Calculations on the (Sr_Hf + Sr_Hf) complex in ferroelectric orthorhombic hafnium dioxide (charge 0, spin 1, about C1 symmetry, nucleus: O with 1 O at 1.46 Å, 2 Hf at 2.09 to 2.56 Å and 2 Sr at 2.39 to 2.48 Å, part of the defect, 3.35 Å from the atom with the most spin) with r2SCAN on HSE06 geometries (remark: the electron may be partly the host's own) yield a ¹⁷O NQCC of -19.0 MHz and a spin-up minus spin-down electron count in the atom's Voronoi cell of 0.003 electrons.